First-principles data

monoclinic HfO2 (P21/c), Cu on Hf's site, charge -1, spin 1, about C1 symmetry, nucleus: O with 1 Cu at 1.95 Å and 2 Hf at 2.05 to 2.06 Å, 1.95 Å from the atom with the most spin by r²SCAN on HSE06 geometries (remark: the ground state is unsure) → quadrupole coupling eQVzz/h of ¹⁷O -5.11 MHz, net spin on the atom (in its Voronoi cell) 0.268 electrons
monoclinic ZrO2 (P21/c), C on O's site next to a vacancy of O, charge -1, spin 1/2, on the O site with 4 Zr at a mean 2.21 Å and the O site with 3 Zr at a mean 2.09 Å, about C1 symmetry, nucleus: O with 3 Zr at 2.04 to 2.16 Å, 3.79 Å from the atom with the most spin by r²SCAN on HSE06 geometries → quadrupole coupling eQVzz/h of ¹⁷O 0.76 MHz, net spin on the atom (in its Voronoi cell) 0.030 electrons
alpha-quartz silica (#154), Al_Si defect, charge +1, spin 1, about C2 symmetry, nucleus: O with 2 Si at 1.59 to 1.63 Å, 2.54 Å from the atom with the most spin, mean of 2 alike by r²SCAN on HSE06 geometries (remark: HSE06, which gave the structure, may spread the hole too far) → quadrupole coupling eQVzz/h of ¹⁷O -4.41 MHz, net spin on the atom (in its Voronoi cell) 0.084 electrons
α-alumina, P_Al defect, charge -1, spin 1/2, about C3 symmetry, nucleus: O with 3 Al at 1.78 to 1.88 Å, 2.62 Å from the atom with the most spin, mean of 3 alike by r²SCAN on HSE06 geometries → quadrupole coupling eQVzz/h of ¹⁷O 2.92 MHz, net spin on the atom (in its Voronoi cell) 0.030 electrons
InGaZnO4 (IGZO) (#10), Fe_Ga defect, Ga and Zn ordered in rows, charge +1, spin 2, about Cs symmetry, nucleus: O with 1 Fe at 1.89 Å, 1 Ga at 1.92 Å and 1 Zn at 2.02 Å, 1.89 Å from the atom with the most spin, mean of 2 alike by r²SCAN on HSE06 geometries → quadrupole coupling eQVzz/h of ¹⁷O 4.85 MHz, net spin on the atom (in its Voronoi cell) 0.153 electrons
bixbyite In2O3 (Ia-3), Mg on In's site, charge +1, spin 1, on the In site with 6 O at a mean 2.19 Å, about C1 symmetry, nucleus: O with 1 Mg at 2.20 Å and 2 In at 2.20 to 2.30 Å, with the most spin by r²SCAN on HSE06 geometries (remark: a lower, rearranged state exists) → quadrupole coupling eQVzz/h of ¹⁷O -11.5 MHz, net spin on the atom (in its Voronoi cell) 0.677 electrons